Relaxed structures from a DFT study of In on Ge's site at the perfect screw dislocation in Ge (Fd-3m)

They can include metastable forms and reference structures, such as a clean host or a free molecule. Learned potentials proposed many of the starting structures, and made any amorphous part.

The defect in the dipole's cell (Ge575In, charge -1), relaxed in r2SCAN:
576
Lattice="21.2816 -19.7002 2.0054 20.7081 19.7002 -2.014 0 0 16.0607" pbc="T T T"
Ge 30.172 10.253 -1
Ge 27.835 9.487 -0.772
Ge 13.869 6.906 -0.661
Ge 13.871 9.364 -0.725
Ge 25.521 6.195 -0.559
Ge 16.189 10.208 -0.583
Ge 23.175 10.286 -0.563
Ge 25.487 13.591 -0.603
Ge 18.555 6.138 -0.488
Ge 20.869 6.982 -0.476
Ge 20.857 9.443 -0.52
Ge 16.186 12.669 -0.546
Ge 23.167 12.748 -0.51
Ge 18.502 13.508 -0.468
Ge 18.588 3.68 -0.343
Ge 18.48 15.967 -0.329
Ge 20.785 16.821 -0.307
Ge 14.19 -0.474 0.047
Ge 16.448 0.378 -0.036
Ge 40.806 0.4 0.012
Ge 20.717 19.277 -0.048
Ge 5.839 0.473 0.086
Ge 30.076 0.534 0.33
Ge 25.704 -3.672 0.37
Ge 14.114 -2.938 0.371
Ge 5.716 2.922 0.373
Ge 36.068 3.618 0.409
Ge 28.001 -2.834 0.505
Ge 33.753 2.748 0.54
Ge 8.049 3.674 0.627
Ge 11.826 -6.295 0.748
Ge 11.836 -3.875 0.667
Ge 8.048 6.154 0.728
Ge 30.461 -6.964 0.863
Ge 31.35 6.971 0.884
Ge 10.361 9.428 1.003
Ge 31.358 9.432 0.955
Ge 9.472 -6.986 1.086
Ge 10.361 6.96 1.086
Ge 32.791 -6.18 1.197
Ge 32.792 -3.728 1.249
Ge 28.992 6.29 1.212
Ge 12.698 10.205 1.234
Ge 28.978 3.875 1.286
Ge 26.676 10.291 1.29
Ge 7.065 -2.774 1.441
Ge 12.754 2.8 1.402
Ge 15.052 6.106 1.396
Ge 17.362 9.402 1.443
Ge 24.35 9.472 1.426
Ge 26.674 12.759 1.351
Ge 15.011 13.487 1.45
Ge 15.073 3.645 1.548
Ge 22.042 6.167 1.539
Ge 17.372 6.943 1.492
Ge 24.358 7.012 1.46
Ge 19.679 10.244 1.487
Ge 19.668 12.703 1.533
Ge 21.982 13.546 1.523
Ge 4.751 -3.64 1.567
Ge 35.11 -2.962 1.572
Ge 26.706 2.921 1.589
Ge 10.754 -0.566 1.673
Ge 19.762 2.856 1.701
Ge 22.068 3.707 1.678
Ge 21.952 16.004 1.669
Ge 34.959 -0.509 1.914
Ge 26.635 0.457 1.916
Ge 17.541 -0.455 2.033
Ge 24.376 -0.399 1.99
Ge 2.291 0.439 1.992
Ge 12.971 0.371 1.962
Ge 19.842 0.401 1.979
Ge 37.282 0.363 2.003
Ge 6.974 -0.339 2.117
Ge 20.038 -16.845 2.279
Ge 22.343 -15.989 2.298
Ge 22.231 -3.7 2.294
Ge 17.593 -2.912 2.273
Ge 24.536 -2.848 2.334
Ge 22.317 -13.533 2.433
Ge 19.953 -7.003 2.434
Ge 22.267 -6.159 2.442
Ge 15.286 -3.756 2.38
Ge 37.255 2.817 2.364
Ge 4.545 3.742 2.387
Ge 17.654 -12.769 2.479
Ge 24.629 -12.693 2.507
Ge 17.646 -10.307 2.528
Ge 24.625 -10.237 2.538
Ge 19.964 -9.464 2.481
Ge 15.3 -6.213 2.521
Ge 15.334 -13.613 2.574
Ge 26.94 -6.945 2.606
Ge 29.208 -3.656 2.574
Ge 10.625 -2.892 2.613
Ge 12.985 -9.497 2.738
Ge 26.936 -9.394 2.678
Ge 12.988 -7.047 2.741
Ge 32.544 3.641 2.68
Ge 29.254 -6.113 2.783
Ge 9.201 3.009 2.761
Ge 32.546 6.109 2.81
Ge 9.104 0.599 3.047
Ge 30.097 0.643 2.992
Ge 30.175 10.265 3.021
Ge 33.974 -7.039 3.236
Ge 8.299 -6.129 3.166
Ge 30.175 3.046 3.216
Ge 11.55 6.118 3.165
Ge 8.316 -3.654 3.285
In 31.588 -2.833 3.344
Ge 11.553 3.646 3.311
Ge 27.845 7.02 3.292
Ge 13.864 9.399 3.296
Ge 27.844 9.48 3.277
Ge 13.875 6.934 3.36
Ge 16.19 10.216 3.434
Ge 23.172 10.277 3.45
Ge 25.484 13.578 3.399
Ge 18.547 6.129 3.524
Ge 25.523 6.2 3.465
Ge 20.864 6.975 3.534
Ge 20.854 9.435 3.491
Ge 16.18 12.675 3.469
Ge 23.165 12.738 3.501
Ge 18.496 13.517 3.55
Ge 36.277 -3.754 3.597
Ge 3.547 -2.837 3.636
Ge 16.265 2.816 3.615
Ge 25.543 3.742 3.594
Ge 38.586 -2.915 3.701
Ge 23.238 2.89 3.708
Ge 18.577 3.669 3.667
Ge 18.473 15.977 3.69
Ge 20.778 16.826 3.713
Ge 38.531 -0.456 3.949
Ge 27.968 -0.347 3.865
Ge 3.38 -0.392 3.988
Ge 21.005 -0.423 4.018
Ge 16.309 0.37 3.985
Ge 23.289 0.435 3.988
Ge 40.833 0.401 3.997
Ge 20.694 19.281 3.994
Ge 13.99 -0.49 4.097
Ge 33.951 0.397 4.059
Ge 5.637 0.46 4.068
Ge 23.522 -16.808 4.278
Ge 18.859 -16.032 4.322
Ge 18.761 -3.733 4.298
Ge 21.066 -2.879 4.271
Ge 18.789 -6.191 4.436
Ge 25.724 -3.636 4.42
Ge 14.111 -2.939 4.385
Ge 31.731 -0.46 4.432
Ge 5.714 2.923 4.39
Ge 36.08 3.665 4.434
Ge 18.832 -13.57 4.464
Ge 25.81 -13.501 4.517
Ge 21.148 -12.723 4.451
Ge 21.14 -10.262 4.492
Ge 23.458 -9.418 4.53
Ge 16.475 -7.03 4.516
Ge 23.452 -6.955 4.476
Ge 28.042 -2.798 4.486
Ge 14.166 -12.786 4.631
Ge 16.479 -9.489 4.552
Ge 25.77 -6.106 4.565
Ge 11.779 -3.688 4.643
Ge 33.772 2.821 4.589
Ge 28.131 -12.681 4.691
Ge 14.164 -10.331 4.694
Ge 28.134 -10.223 4.701
Ge 11.781 -6.168 4.749
Ge 7.992 3.862 4.683
Ge 8.003 6.282 4.758
Ge 30.471 -6.956 4.866
Ge 31.358 6.95 4.889
Ge 30.461 -9.423 4.952
Ge 10.367 9.437 5.016
Ge 31.356 9.416 4.965
Ge 9.466 -6.968 5.113
Ge 10.357 6.974 5.093
Ge 32.838 -6.291 5.253
Ge 29.04 6.157 5.253
Ge 12.704 10.195 5.292
Ge 26.659 10.315 5.303
Ge 32.896 -3.882 5.352
Ge 7.075 -2.816 5.422
Ge 12.764 2.76 5.448
Ge 29.041 3.681 5.362
Ge 15.051 6.088 5.408
Ge 24.344 9.471 5.443
Ge 26.658 12.771 5.37
Ge 17.371 6.935 5.508
Ge 24.349 7.011 5.477
Ge 17.364 9.398 5.456
Ge 19.683 10.241 5.5
Ge 19.675 12.703 5.544
Ge 15.018 13.483 5.478
Ge 21.991 13.55 5.534
Ge 4.757 -3.661 5.567
Ge 35.141 -2.949 5.641
Ge 26.711 2.917 5.608
Ge 15.082 3.621 5.566
Ge 22.035 6.17 5.552
Ge 9.072 0.552 5.688
Ge 19.754 2.857 5.711
Ge 22.06 3.711 5.688
Ge 21.964 16.011 5.679
Ge 26.834 0.466 5.893
Ge 17.535 -0.46 5.997
Ge 35.184 -0.478 5.95
Ge 6.857 -0.387 5.98
Ge 24.513 -0.39 6.003
Ge 19.818 0.401 5.966
Ge 37.44 0.376 6.022
Ge 12.853 0.326 6.125
Ge 2.287 0.437 6.06
Ge 20.047 -16.845 6.289
Ge 22.352 -15.994 6.309
Ge 22.235 -3.688 6.32
Ge 17.584 -2.914 6.279
Ge 22.329 -13.533 6.446
Ge 15.28 -3.762 6.398
Ge 24.542 -2.838 6.37
Ge 37.28 2.823 6.367
Ge 4.542 3.743 6.399
Ge 17.665 -12.746 6.498
Ge 24.644 -12.688 6.522
Ge 17.655 -10.289 6.546
Ge 19.971 -9.45 6.5
Ge 19.96 -6.992 6.455
Ge 15.299 -6.22 6.528
Ge 22.275 -6.148 6.46
Ge 15.35 -13.581 6.602
Ge 24.637 -10.229 6.552
Ge 26.956 -6.942 6.613
Ge 29.29 -3.648 6.636
Ge 9.202 2.875 6.627
Ge 12.978 -9.497 6.722
Ge 26.962 -9.409 6.684
Ge 12.978 -7.037 6.705
Ge 32.515 3.639 6.721
Ge 29.281 -6.119 6.804
Ge 10.626 -3.021 6.776
Ge 32.526 6.112 6.838
Ge 31.731 -0.588 7.001
Ge 30.172 10.251 7.031
Ge 10.725 -0.612 7.06
Ge 8.278 -6.126 7.191
Ge 31.65 -3.016 7.228
Ge 11.53 6.11 7.172
Ge 33.983 -7.055 7.308
Ge 8.277 -3.657 7.332
Ge 11.512 3.637 7.294
Ge 27.833 7.034 7.259
Ge 13.88 9.346 7.309
Ge 27.836 9.483 7.262
Ge 30.201 2.876 7.387
Ge 13.873 6.892 7.374
Ge 25.489 13.591 7.427
Ge 18.556 6.136 7.541
Ge 25.522 6.193 7.473
Ge 20.859 9.441 7.509
Ge 16.193 10.203 7.45
Ge 23.177 10.286 7.467
Ge 16.191 12.664 7.485
Ge 23.169 12.747 7.519
Ge 36.313 -3.757 7.627
Ge 3.569 -2.84 7.64
Ge 16.283 2.822 7.64
Ge 25.536 3.735 7.611
Ge 20.87 6.981 7.553
Ge 18.506 13.506 7.564
Ge 38.606 -2.911 7.74
Ge 23.228 2.891 7.714
Ge 18.588 3.679 7.686
Ge 18.495 15.966 7.709
Ge 20.796 16.822 7.728
Ge 33.864 0.329 7.915
Ge 38.536 -0.456 8.016
Ge 3.521 -0.391 8.01
Ge 20.979 -0.422 8.007
Ge 27.856 -0.387 8.029
Ge 16.448 0.376 7.993
Ge 23.28 0.434 7.953
Ge 40.816 0.406 8.042
Ge 20.721 19.278 7.983
Ge 14.189 -0.475 8.077
Ge 5.839 0.473 8.116
Ge 23.517 -16.805 8.304
Ge 18.875 -16.02 8.334
Ge 18.748 -3.727 8.312
Ge 21.051 -2.877 8.285
Ge 25.755 -3.66 8.425
Ge 14.111 -2.939 8.4
Ge 30.067 0.556 8.355
Ge 5.716 2.922 8.403
Ge 36.077 3.627 8.438
Ge 18.844 -13.562 8.476
Ge 25.813 -13.499 8.542
Ge 21.157 -12.719 8.462
Ge 21.147 -10.26 8.504
Ge 23.463 -9.417 8.544
Ge 16.464 -7.03 8.534
Ge 23.454 -6.958 8.491
Ge 18.779 -6.187 8.45
Ge 16.473 -9.489 8.57
Ge 25.775 -6.123 8.58
Ge 28.08 -2.82 8.553
Ge 33.763 2.763 8.571
Ge 14.15 -12.773 8.651
Ge 14.146 -10.306 8.709
Ge 28.131 -10.205 8.747
Ge 11.834 -3.877 8.696
Ge 8.049 3.673 8.656
Ge 28.126 -12.66 8.757
Ge 11.825 -6.296 8.778
Ge 8.048 6.153 8.758
Ge 30.468 -6.961 8.886
Ge 31.35 6.97 8.916
Ge 30.468 -9.43 8.972
Ge 10.363 9.423 9.032
Ge 31.357 9.431 8.987
Ge 9.472 -6.988 9.117
Ge 10.363 6.955 9.116
Ge 32.784 -6.159 9.252
Ge 28.988 3.859 9.332
Ge 28.996 6.279 9.252
Ge 12.702 10.191 9.261
Ge 26.677 10.291 9.322
Ge 32.775 -3.673 9.357
Ge 12.754 2.797 9.432
Ge 15.057 6.094 9.427
Ge 26.675 12.759 9.382
Ge 7.067 -2.774 9.47
Ge 17.374 6.938 9.523
Ge 24.358 7.011 9.491
Ge 17.367 9.398 9.473
Ge 24.35 9.471 9.457
Ge 19.683 10.241 9.517
Ge 15.015 13.482 9.479
Ge 4.754 -3.641 9.595
Ge 35.114 -2.94 9.626
Ge 26.708 2.918 9.621
Ge 15.075 3.636 9.579
Ge 22.042 6.167 9.57
Ge 19.674 12.7 9.564
Ge 21.987 13.546 9.553
Ge 10.754 -0.568 9.702
Ge 19.761 2.856 9.731
Ge 22.067 3.707 9.708
Ge 21.965 16.003 9.699
Ge 34.995 -0.491 9.935
Ge 26.633 0.453 9.943
Ge 24.374 -0.398 10.021
Ge 2.294 0.44 10.022
Ge 12.971 0.369 9.992
Ge 19.84 0.402 10.009
Ge 37.31 0.373 10.031
Ge 17.539 -0.455 10.063
Ge 6.974 -0.339 10.146
Ge 20.043 -16.839 10.31
Ge 22.348 -15.983 10.33
Ge 22.234 -3.699 10.323
Ge 17.585 -2.912 10.303
Ge 15.28 -3.756 10.411
Ge 24.542 -2.846 10.363
Ge 37.258 2.822 10.394
Ge 4.546 3.742 10.417
Ge 22.324 -13.524 10.463
Ge 17.659 -12.764 10.509
Ge 24.638 -12.682 10.538
Ge 19.966 -9.461 10.511
Ge 19.954 -7.001 10.464
Ge 22.268 -6.157 10.471
Ge 15.339 -13.606 10.605
Ge 17.649 -10.304 10.559
Ge 24.637 -10.221 10.569
Ge 26.958 -6.917 10.639
Ge 15.297 -6.213 10.552
Ge 10.625 -2.893 10.643
Ge 26.954 -9.376 10.708
Ge 29.313 -3.646 10.7
Ge 32.546 3.639 10.705
Ge 12.984 -9.498 10.769
Ge 12.986 -7.048 10.773
Ge 29.298 -6.121 10.83
Ge 9.202 3.008 10.791
Ge 32.543 6.108 10.843
Ge 30.09 0.598 10.978
Ge 9.104 0.598 11.077
Ge 30.174 10.265 11.053
Ge 8.299 -6.13 11.196
Ge 11.551 6.114 11.196
Ge 33.982 -7.055 11.257
Ge 8.316 -3.654 11.315
Ge 30.193 3.007 11.259
Ge 11.554 3.644 11.341
Ge 27.845 7.019 11.324
Ge 13.87 9.387 11.319
Ge 27.843 9.48 11.308
Ge 31.626 -2.884 11.375
Ge 13.878 6.924 11.387
Ge 25.484 13.581 11.429
Ge 25.523 6.199 11.496
Ge 20.855 9.434 11.523
Ge 16.193 10.212 11.462
Ge 23.173 10.278 11.48
Ge 16.184 12.671 11.499
Ge 23.167 12.738 11.532
Ge 36.286 -3.758 11.629
Ge 16.265 2.814 11.648
Ge 25.541 3.741 11.624
Ge 18.548 6.128 11.556
Ge 20.864 6.975 11.565
Ge 18.5 13.514 11.578
Ge 38.596 -2.915 11.733
Ge 3.555 -2.836 11.665
Ge 23.236 2.891 11.738
Ge 18.576 3.669 11.699
Ge 18.487 15.975 11.715
Ge 20.789 16.825 11.739
Ge 27.962 -0.343 11.9
Ge 38.54 -0.457 11.981
Ge 3.381 -0.392 12.019
Ge 21.002 -0.423 12.047
Ge 16.309 0.369 12.017
Ge 23.286 0.437 12.018
Ge 40.839 0.4 12.029
Ge 20.696 19.278 12.028
Ge 13.989 -0.491 12.128
Ge 33.964 0.366 12.064
Ge 5.639 0.46 12.098
Ge 23.524 -16.807 12.309
Ge 18.755 -3.734 12.324
Ge 21.057 -2.879 12.294
Ge 31.744 -0.569 12.347
Ge 18.863 -16.029 12.354
Ge 25.738 -3.641 12.437
Ge 14.109 -2.939 12.417
Ge 5.714 2.923 12.42
Ge 18.834 -13.568 12.495
Ge 25.81 -13.501 12.548
Ge 21.15 -12.721 12.482
Ge 21.141 -10.261 12.522
Ge 16.472 -7.032 12.546
Ge 23.452 -6.955 12.505
Ge 18.785 -6.192 12.465
Ge 36.065 3.64 12.468
Ge 16.477 -9.491 12.582
Ge 23.46 -9.417 12.561
Ge 25.772 -6.109 12.599
Ge 28.058 -2.783 12.551
Ge 33.746 2.796 12.617
Ge 14.164 -12.79 12.661
Ge 28.131 -12.684 12.72
Ge 14.163 -10.334 12.726
Ge 28.131 -10.227 12.733
Ge 11.777 -3.689 12.674
Ge 7.993 3.861 12.712
Ge 11.78 -6.168 12.78
Ge 8.002 6.28 12.789
Ge 30.467 -6.982 12.91
Ge 31.355 6.949 12.921
Ge 30.461 -9.444 12.987
Ge 31.355 9.416 12.996
Ge 9.465 -6.968 13.144
Ge 10.357 6.97 13.124
Ge 10.365 9.43 13.051
Ge 32.825 -6.301 13.25
Ge 32.828 -3.879 13.302
Ge 29.04 6.149 13.282
Ge 12.701 10.196 13.298
Ge 26.657 10.32 13.332
Ge 29.044 3.669 13.392
Ge 15.051 6.09 13.44
Ge 26.657 12.774 13.4
Ge 7.077 -2.815 13.453
Ge 12.764 2.761 13.48
Ge 17.371 6.936 13.539
Ge 24.348 7.012 13.507
Ge 17.363 9.398 13.487
Ge 24.344 9.472 13.473
Ge 19.683 10.242 13.53
Ge 15.016 13.483 13.5
Ge 4.76 -3.659 13.598
Ge 35.111 -2.949 13.639
Ge 26.709 2.918 13.638
Ge 15.082 3.623 13.598
Ge 22.034 6.17 13.583
Ge 19.674 12.703 13.575
Ge 21.991 13.55 13.565
Ge 9.073 0.553 13.718
Ge 19.753 2.857 13.742
Ge 22.059 3.712 13.719
Ge 21.965 16.01 13.71
Ge 26.832 0.469 13.932
Ge 17.535 -0.46 14.029
Ge 35.179 -0.485 13.978
Ge 6.858 -0.386 14.011
Ge 24.509 -0.391 14.031
Ge 19.817 0.401 13.997
Ge 2.288 0.436 14.091
Ge 37.438 0.368 14.051
Ge 12.854 0.326 14.157
Ge 20.047 -16.846 14.32
Ge 22.353 -15.995 14.34
Ge 22.226 -3.692 14.333
Ge 17.584 -2.914 14.309
Ge 15.28 -3.762 14.429
Ge 24.53 -2.841 14.377
Ge 37.274 2.813 14.401
Ge 4.541 3.74 14.43
Ge 22.327 -13.536 14.477
Ge 17.656 -12.759 14.528
Ge 19.966 -9.457 14.529
Ge 19.955 -6.998 14.483
Ge 22.269 -6.152 14.487
Ge 15.338 -13.599 14.632
Ge 24.642 -12.692 14.553
Ge 17.648 -10.299 14.575
Ge 24.633 -10.233 14.584
Ge 26.948 -6.951 14.647
Ge 15.298 -6.22 14.559
Ge 26.958 -9.417 14.717
Ge 12.977 -7.038 14.736
Ge 29.264 -3.661 14.686
Ge 9.203 2.876 14.658
Ge 12.977 -9.499 14.752
Ge 29.272 -6.133 14.84
Ge 10.627 -3.02 14.808
Ge 32.505 3.631 14.755
Ge 32.522 6.107 14.868
Ge 31.715 -0.632 14.992
Ge 10.726 -0.611 15.092
Ge 8.278 -6.125 15.222
Ge 31.63 -3.052 15.219
Ge 11.53 6.112 15.204
Ge 33.982 -7.056 15.317
Ge 11.513 3.639 15.325
Ge 27.83 7.039 15.282
Ge 8.277 -3.656 15.365
Ge 30.195 2.858 15.422
Ge 36.303 -3.758 15.635
Ge 25.534 3.738 15.641
Ge 38.601 -2.914 15.747
Ge 3.569 -2.84 15.672
Ge 16.283 2.824 15.672
Ge 23.227 2.891 15.743
Ge 33.842 0.307 15.933
Ge 38.524 -0.462 16.05
Ge 3.521 -0.392 16.042
Ge 20.979 -0.424 16.036
Ge 23.28 0.434 15.984
Ge 27.851 -0.391 16.065
Ge 23.516 -16.807 16.335
Ge 18.752 -3.729 16.339
Ge 21.057 -2.879 16.311
Ge 18.87 -16.027 16.364
Ge 18.838 -13.569 16.506
Ge 21.151 -12.725 16.492
Ge 21.14 -10.267 16.534
Ge 23.444 -6.967 16.519
Ge 18.779 -6.189 16.48
Ge 25.81 -13.502 16.573
Ge 16.471 -9.493 16.6
Ge 23.455 -9.426 16.574
Ge 16.464 -7.033 16.563
Ge 25.76 -6.133 16.61
Ge 14.146 -12.78 16.681
Ge 14.144 -10.31 16.739
Ge 28.123 -12.664 16.787
Ge 28.126 -10.211 16.78
Ge 30.462 -9.431 17.003
